Computed values

According to HISS, a substitutional Ge impurity at the N site (GeN) in wurtzite GaN [P6_3mc] (net spin 2 μB at charge +1 and 1 μB at charge 0) (remark: this method missed its lab check) has a charge-state transition level (+1/0) referenced to the VBM of 1.63 eV and a charge-state transition level (+1/0) under the CBM of 2.43 eV.